Crystal & Case & Functional & Remark & C 1s core-level binding energy (CLBE, from the surface's pre-adsorption vacuum level, aligned to one measured peak) [eV] \\
\hline
non-crystalline InGaZnO$_4$ carrying 6.9 OH per nm² of surface & C atom (bonded to 2 H, N and C; C-N 1.50 Å, C-C 1.52 Å; one of 2 alike) of intact adsorbed SiH2(NEt2)2, adsorbate coverage of 0.43 per nm² & HSE06 ΔSCF on r²SCAN+rVV10 geometries & its lab check passed, but had no case like this; one small patch, and a learned potential made the glass; the surface is metastable, as it has a lower form; at best metastable, as a reacted form is lower; a bond of the surface opens & 290.38 \\
(NH$_2$ + H)/AlN(10$\bar{1}$0) (one Al-NH$_2$ bond per top Al, one N-H bond per top N) & C atom (in C2H3O2, which has no bond to the surface; bonded to 2 O and C) of reacted acetic acid (split into C2H3O2 (with no bond to the surface) and H (on N)), adsorbate coverage of 1.08 per nm² & r²SCAN ΔSCF on r²SCAN+rVV10 geometries & its lab check passed, but had no case like this; other products may be lower & 292.06 \\